First-principles data

Within rev-vdW-DF2//r2SCAN+rVV10, the reaction O(surface) + 1/2 S2(g) → S(surface) + 1/2 O2(g) on initially bare rutile SnO2(110), after replacing 0.8 O per nm² by S (1.29 nm² slab cell) (remark: not checked against measurements; sensitive to the slab's thickness) is found to have a ΔEr averaged over coverage from 0 to this value of 0.97 eV. Within r²SCAN, an excess Ag atom in non-crystalline AlN (charge state -1, ground-state site in each structural model, averaged over models) (remark: a learned potential made the glass) is found to have a QB(Ag) of -0.85 e and a net spin magnetization of 0.0 Bohr magnetons. the gas-phase dissociation MgCp(NHtBu) → MgCp + NHtBu was studied in B2GP-PLYP-D3(BJ)//ωB97X-D3(BJ) (remark: not checked against measurements), where its bond strength (BDE, 0 K) equals 3.31 eV. Within r²SCAN, an O atom (bonded to 1 In, 1 Ga and 2 Zn; to 1 In, 1 Ga and 1 Zn without the defect; 3.51 Å from the defect) at an O vacancy (charge +2; the missing O was bonded to 4 In; nearest metals In at 2.2 Å, In at 2.4 Å, In at 2.5 Å, In at 2.8 Å and Zn at 3.3 Å) in amorphous In-Ga-Zn oxide (In:Ga:Zn = 3:1:1) (remark: not checked against measurements; a learned potential made the glass; includes a lasting rearrangement of the glass; without the cell's charged background, about 0.2 eV higher per unit of positive charge; with the core hole its sign may differ) is found to have an initial-state O 1s binding energy relative to the average for oxygen in the defect-free film of -0.07 eV and an initial-state O 1s core-level binding energy shift relative to the same atom in the defect-free structure of -0.23 eV. Within TASK on r2SCAN geometries, AlN (P63mc) with Ga on 2.78% of the Al sites (1.3×10²¹ cm⁻³) (periodic array of neutral dopants, at the undoped r2SCAN lattice, no spin-orbit coupling) (remark: the same calculation in HSE06 missed its lab check) is found to have a theoretical ΔEg on doping (host-like band edges) of -0.106 eV. Within CCSD(T)//ωB97X-D3(BJ), gaseous Se(CF3)2 (name: bis(trifluoromethyl)selenium) (remark: not checked against measurements) is found to have an adiabatic ionization potential of 10.19 eV, an EA (adiabatic) of 0.76 eV and an E(neutral) − E(anion) at the anion's equilibrium geometry of 2.55 eV. The nickel interstitial in 4H-SiC (4H, charge state +1, 1 unpaired electron(s), free-carrier–phonon scattering omitted, defect density 1e20 cm⁻³, 300 K, within the RTA) was studied in r2SCAN + T-matrix and Boltzmann transport (remark: this method missed its lab check on dopants that give free carriers; the defect's scattering is probably a little low; leaves out scattering by the defect's spin or reorientation; rough, as its electronic state depends on the k-points), where its ν at 50% cumulative κL equals 2.4 THz and its Λph at 50% cumulative κph equals 860 nm. Within r²SCAN, Ti interstitial in hydrogenated amorphous silicon nitride (a-SiN:H, 20 at.% H) (Fermi level at the middle of the band gap) (remark: not checked against measurements; the glass is a bond-switching model; no lower charge was tried) is found to have a lowest-energy charge state of 0.00 e. A strontium-on-aluminum substitution in wurtzite AlN (net spin moment: 2 μB for charge +1, 1 μB for charge 0) was studied in HSE06 (remark: such values missed their lab check), where its Franck–Condon shift dFC in charge state +1, from the geometry of charge state 0 equals 0.68 eV, its SHR in charge state +1, from the geometry of charge state 0 equals 15, its energy of the effective phonon mode at charge +1, 1D configuration coordinate for the +1/0 transition equals 35 meV, its Franck–Condon shift dFC in charge state 0, from the geometry of charge state +1 equals 0.70 eV, its SHR in charge state 0, from the geometry of charge state +1 equals 15 and its energy of the effective phonon mode at charge 0, 1D configuration coordinate for the +1/0 transition equals 37 meV. a Mg adatom on Al(111) was studied in r2SCAN+rVV10 (remark: this method missed its lab check on metal adatoms), where its adsorption energy referenced to the isolated gas-phase atom (negative if bound) equals -1.232 eV. A surface Pd atom (bonded to 9 Pd, and to Cl of the adsorbate; level with the adsorbate-free surface's top heavy atom; one of 6 alike) beside reacted Cl2 (split into 2 × Cl (on Pd)) on bare (111)-oriented palladium surface (adsorption density 0.95 nm⁻²) was studied in r2SCAN ΔSCF on r2SCAN+rVV10 geometries (remark: other products may be lower), where its Pd 3d5/2 core-level binding energy relative to EF (calibrated against one experimental peak) equals 335.02 eV, its Pd 3d5/2 relative binding energy (substrate line set to zero) equals -0.07 eV, its Pd 3d5/2 core-level shift excluding final-state screening, relative to the same line of the substrate equals -0.15 eV and its core-hole screening contribution to the Pd 3d5/2 BE shift relative to the substrate signal equals 0.08 eV. a shorted FeCAP made of (001)-oriented Pca21 ZrO2 and (0001)-oriented, boron-terminated TiB2 electrodes (8 cation layers thick, AlB2-type TiB2 strained to match the film, abrupt interfaces, single domain, polarization referenced to cubic fluorite) was studied in TASK on r2SCAN+rVV10 geometries (remark: the same calculation in HSE06 missed its lab check), where its electron injection barrier at the electrode from which the polarization points away equals 1.86 eV, its n-type SBH (polarization into the interface) equals 2.62 eV, its hole barrier Φh at the interface with negative bound polarization charge equals 3.30 eV and its hole barrier Φh at the interface with positive bound polarization charge equals 2.54 eV. Within r2SCAN+rVV10, the etch step (*Ge)GeF3 + F2(g) → *GeF + GeF4(g) (F2 breaking the last Ge-Ge back bond; once the site has reacted with 2 F2) on Si0.5Ge0.5(100)-(2×1), with one F on each dimer atom (1.22 nm² cell) (remark: one random arrangement of the alloy) is found to have a ZPVE correction to ΔE_rxn (separated products relative to separated reactants) of 0.04 eV. an O vacancy with added H near the interface of amorphous Al2O3 on amorphous SiO2 (2.6 Å into the amorphous Al2O3 from interface 1) was studied in HISS (remark: one site in one model; includes a wider rearrangement of the stack; a lower structure may be missing; the passivant doesn't stay bonded at the defect; not checked against measurements), where its binding energy with respect to atomic H (positive = exothermic binding), q = +2 → +2 equals 0.19 eV. Within r2SCAN+rVV10, the ligand transfer F* + B(CH3)3 → CH3* + BF(CH3)2, which hands CH3 to a top Li atom (originally bonded to 5 F) on LiF(100) (1.18 nm² cell) (remark: the ligand ends on another atom) is found to have a ZPVE correction to ΔE_rxn (separated products relative to separated reactants) of -0.04 eV. Gd in place of Hf at the head-to-tail 90° domain wall on (011) in polar orthorhombic (Pca21) Hf0.5Zr0.5O2 (a twin that exchanges b and c, by the operation (a,c,b), cations ordered in planes that alternate along a, charge -1, defect at (0, 0, 0) of the non-polar parent's cell, one defect per 75 Å² of wall, wall moving with oxygen staying in its cation tetrahedron) was studied in HSE06 on r2SCAN+rVV10 geometries (remark: not checked against measurements; the periodic cell distorts the wall's potential step; the wall slides freely from some places; uncorrected for its images' field, which can attract the wall), where its overall activation energy for the domain wall to cross the defect, easier direction equals 0.233 eV and its overall DW propagation barrier across the defect site (harder direction) equals 0.301 eV. An ordered monolayer of the amine C4H11N (R-NH2 → RNH2*, R = butyl) on pristine RuAl(110) (areal density 5.32 nm⁻², 2-molecule supercell) was studied in rev-vdW-DF2 (remark: this kind of calculation missed its lab check; r2SCAN+rVV10's magnetism here may be an artefact; such changes were mostly too negative; its size may be too small, as electrons may leak into the layer), where its work-function modification Δϕ due to the coating equals -3.13 eV. Within RPBE//rev-vdW-DF2, SiH3SiH2SiH2(ads) on TaSi2(10-12) (Si-term., 7.9 CH3/nm² preadsorbed) (slab cell with a surface area of 1.53 nm²) (remark: the same calculation in rev-vdW-DF2 missed its lab check on clean surfaces; the surface itself rearranges; the layer rearranges into a higher form than its reference, and a lower one may exist; an adsorbed state may be short-lived; the layer has a lower arrangement that the search missed) is found to have a ΔE_ads relative to the clean surface (positive = weaker adsorption) of 1.74 eV. ZnTe (F-43m) (under uniaxial tension along [100], all other stress components relaxed) was studied in RPBE (remark: past the first instability in r2SCAN), where its true stress at 45% tensile strain equals 12.6 GPa. a shorted capacitor of polar (Pca21) Hf0.5Zr0.5O2 (001) between W(110) electrodes (8 cation planes thick, ordered alloy, bcc W strained to fit the film, abrupt single-domain model, polarization counted from cubic fluorite, with Ti in place of the metal of the electrode's first plane at its top interface) was studied in RPBE on r2SCAN+rVV10 geometries (remark: not checked against measurements; a band edge is near the Fermi level in r2SCAN+rVV10, so carriers may spill into the film; electrons in the film probably pin an interface's barrier; such voltages were far off in lab checks, mostly with the wrong sign), where its built-in potential Vbi (n-type Schottky barrier at the top electrode minus that at the bottom, at D = 0) equals -0.91 V. An added O atom (bonded to 3 Zr at 2.08 to 2.10 Å; 4.3 Å into the monoclinic ZrO2(010) from the electrode's outer plane) at interstitial O (4.3 Å into the monoclinic ZrO2(010) from the electrode's outer plane) in a stack of metal-insulator-metal stack of monoclinic (010) ZrO2 with (001) TiN electrodes and an additional oxygen dose of 5.5 × 10¹⁴ atoms/cm² was studied in LAK ΔSCF on r2SCAN geometries (remark: atoms' shifts narrowly missed their lab check; one small model of the interface; includes a wider rearrangement of the stack; the shift's zero is unsure by a few tenths of an eV), where its ΔEB(O 1s) with respect to the mean EB 3 to 5.5 Å from the metal in monoclinic ZrO2(010) without the defect equals -0.02 eV. An O atom (bonded to 4 Zn at 1.96 to 2.01 Å) in amorphous GaZnO_x (Ga/Zn = 1/5) (undefected host, quenched structure no. 6) was studied in HSE06 on r2SCAN geometries (remark: such values missed their lab check; a learned potential made the glass), where its ¹⁷O quadrupolar coupling constant C_Q equals 2.04 MHz. Within HSE06-D3(BJ)//r2SCAN+rVV10, the reaction Al(CH3)2* → AlCH3* + CH3(g) (desorption of a radical) at a surface P atom on otherwise clean InP(110) surface (in-plane supercell area 1.47 nm²) (remark: not checked against measurements) is found to have a desorption energy of 2.94 eV. Within r2SCAN ΔSCF on r2SCAN+rVV10 geometries, an F atom (bonded to C, and to Hf of the surface; F-C 1.48 Å, F-surface Hf 2.35 Å) of intact adsorbed hexafluorobutadiene on clean m-HfO2(001) (adsorption density 0.95 nm⁻²) (remark: not checked against measurements; the surface is metastable, as it has a lower form; at best metastable, as a reacted form is lower; a bond of the surface opens) is found to have a F 1s XPS chemical shift with respect to the F atom of gas-phase C4F6 that is bound to C and lies 1.31 Å from its non-hydrogen neighbour of -2.34 eV, an initial-state part of the F 1s shift (relative to F bonded to C in gaseous C4F6, 1.31 Å from its heavy neighbour) of -0.40 eV and a final-state (screening) part of the F 1s shift (relative to F bonded to C in gaseous C4F6, 1.31 Å from its heavy neighbour) of -1.94 eV. the gas-phase dissociative electron attachment e⁻ + MnCp(CO)(OH2) → MnCp(OH2)⁻ (as loosely held pieces) + CO was studied in B2GP-PLYP-D3(BJ)//ωB97X-D3(BJ) (remark: not checked against measurements; a ground state's spin is unsure; spin-contaminated), where its thermochemical onset at 0 K equals -0.45 eV. Within optB88-vdW//rev-vdW-DF2, the reaction Al(CH3CH(CH2)CH3)3* → Al(CH3CH(CH2)CH3)2* + CH3CH(CH2)CH3* on Al/Sc-terminated Al3Sc(111) precovered with 2.5 CH3CH(CH2)CH3 per nm² (slab cell with a surface area of 2.03 nm²) (remark: the same calculation in rev-vdW-DF2 missed its lab check on clean surfaces' barriers; any barrier to entering the layer is left out) is found to have a transition-state level on the energy profile, with the gas-phase reactant as zero of -1.12 eV. Within rev-vdW-DF2, the band of the Si-H stretch of SiH bonded to three Si (one mode per cell) beside the reacting site before the step Si2H6(g) → SiH3* + SiH3* (at two bonded surface atoms (bare Si and bare Ge)) on Si(110) with adsorbed H covering the rest of the surface (1.3 nm² per periodic cell) (remark: not checked against measurements) is found to have a surface-normal component of the infrared intensity per cell of 10 km/mol. Within LAK on r2SCAN geometries, an O atom (bonded to 2 In and 2 Zn; to 3 In and 2 Zn without the defect; 2.59 Å from the defect) at interstitial H (charge -1; as H on metal; nearest metals In at 1.9 Å, In at 1.9 Å, In at 2.5 Å, In at 3.1 Å and In at 3.4 Å) in amorphous In-Zn oxide (In:Zn = 2:1) (remark: such values missed their lab check; a learned potential made the glass; the structure isn't a minimum in HSE06; usually not the lowest form at this charge; includes a lasting rearrangement of the glass) is found to have a ¹⁷O quadrupolar coupling constant C_Q of 2.75 MHz. A C atom (in C8H13Pt; bonded to 3 C) of reacted Pt(MeCp)Me3 (split into C8H13Pt (on Ta) and CH3 (on Ta)) on bare (110)-oriented tantalum surface (adsorption density 0.81 nm⁻²) was studied in RPBE ΔSCF on r2SCAN+rVV10 geometries (remark: not checked against measurements; other products may be lower), where its core-level C 1s binding-energy shift (relative to C bonded to 3 C and Pt in gaseous Pt(MeCp)Me3, after adding the adsorbate-free surface's work function) equals -1.68 eV. A boron–boron defect pair (B_Mg–B_Mg) in periclase (MgO) (charge +2, Ci symmetry, local vibrational mode: the 6th highest of 8, mostly of atoms other than the defect's B and B) was studied in r²SCAN (remark: its lab check passed, but had no case like this), where its harmonic isotope shift for ¹¹B → ¹⁰B at both B atoms of the defect equals 2.8 cm^-1. A surface In atom (bonded to 5 O, and to F of the adsorbate; 1.2 Å below the adsorbate-free surface's top heavy atom; one of 4 alike) beside reacted MoF6 (split into F5MoO (with O from the slab, on In) and F (on In)) on adsorbate-free In2O3(111) in the bixbyite structure (adsorption density 0.56 nm⁻²) was studied in r2SCAN ΔSCF on r2SCAN+rVV10 geometries (remark: its lab check passed, but had no case like this; other products may be lower), where its In 3d5/2 relative binding energy (substrate line set to zero) equals 0.20 eV, its In 3d5/2 core-level shift excluding final-state screening, relative to the same line of the substrate equals 0.03 eV and its core-hole screening contribution to the In 3d5/2 BE shift relative to the substrate signal equals 0.17 eV. Within PBEsol, diffusion of the pair of substitutional Cl and a vacancy on Ru sites along the coincidence interface of RuAl(110) with O-terminated α-quartz SiO2(0001) (surface cell ratio 10:6, misorientation 0°, ε1 = 1.1% and ε2 = -1% in SiO2) (remark: the same calculation in r2SCAN missed its lab check; an idealized interface; not relaxed in its magnetic state; the interface was relaxed in a higher electronic state) is found to have a defect segregation energy, E_seg, from the RuAl bulk to the boundary (negative for attraction) of -6.95 eV.